Simulation summary

r2SCAN meta-GGA run on Ti6Rh2N (space group #14) finished: per-atom electron population of the occupied Ti(3d) states = 2.8, mean energy of the filled titanium 3d states measured from the Fermi level = -1.83 eV, per-atom electron population of the occupied Rh(4d) states = 8.2, mean energy of the filled rhodium 4d states measured from the Fermi level = -3.13 eV, per-atom electron population of the occupied N(2p) states = 4.2, mean energy of the filled nitrogen 2p states measured from the Fermi level = -5.71 eV
r2SCAN meta-GGA run on Mn2Fe2IrPtAl2 (space group #115) finished: intensity reflection coefficient at 450 nm = 51 %, intensity reflection coefficient at 550 nm = 55 %, intensity reflection coefficient at 633 nm = 54 %, intensity reflection coefficient at 650 nm = 53 %
HSE06 hybrid DFT run on yttrium orthoaluminate (space group #26) finished: theoretical energy band gap = 6.08 eV
r2SCAN meta-GGA run on Ba2Ni4Ga3Si (space group #115) finished: average Bader volume per Ba atom = 26.3 Å^3, average Bader volume per Ni atom = 17.8 Å^3, average Bader volume per Ga atom = 19.2 Å^3, average Bader volume per Si atom = 17.6 Å^3
r2SCAN meta-GGA run on K3Tl2RhO6 (space group #12) finished: d_NN(Rh–O) = 2.06 angstrom, d_NN(Tl–O) = 2.34 angstrom, d_NN(K–O) = 2.64 angstrom
r2SCAN shifted to the HSE06 gap run on Ir4Ge5 (space group #116) finished: ordinary refractive index at 589 nm = 4.68, refractive index n in the crystallographic c direction at λ = 589 nm = 5.19
r2SCAN meta-GGA run on Ca2YTaN4 (space group #10) finished: second-order elastic constant C11 = 371 GPa, second-order elastic constant C12 = 80.6 GPa, second-order elastic constant C13 = 73.3 GPa, second-order elastic constant C22 = 360 GPa, second-order elastic constant C23 = 72.8 GPa, second-order elastic constant C33 = 332 GPa
r2SCAN meta-GGA run on Ti6AlSn (space group #187) finished: V_zz(Al) = -0.35 ×10²¹ V/m², η of the EFG at Al = 0.00, unsigned quadrupole coupling constant (QCC) of Al = 1.25 MHz, max. NQR freq. (Al) = 0.375 MHz, V_zz(Sn) = -1.33 ×10²¹ V/m², η of the EFG at Sn = 0.00